Calculations on an I atom (bonded to C, and to 3 Cu of the surface) of intact adsorbed CF3I on bare Cu(111) (coverage 1.14 per nm²) with r²SCAN+rVV10 yield a bond distance R(I–C) of 2.32 Å, a shortest adsorbate–surface I–Cu distance of 2.67 Å, a maximum I–Cu bond distance to the substrate of 2.94 Å and a z − z(top heavy atom of the adsorbate-free surface) of 2.3 Å.